monoclinic LiScV2O7 (C2)
functional: r2SCAN
highest spin moment of any atom: 0.000 μ_B

monoclinic MnCr4O7 (Cc)
functional: r2SCAN
highest spin moment of any atom: 4.370 μ_B

tetragonal BaCaCr2O6 (P4/mmm), (001) biaxial strain, ε_∥ = -3%, ε_⊥ = 0
functional: PBE
remark: not the ground state; doubtful
highest spin moment of any atom: 1.719 μ_B

huntite-type LaFe3B4O12, (0001) biaxial strain, ε_∥ = +1.5%, ε_⊥ = 0
functional: HSE06
remark: not the ground state
highest spin moment of any atom: 4.288 μ_B